Calculated properties

1. TaNbWMo (F-43m, cubic): mBEEF volume 16.3 Å³ per atom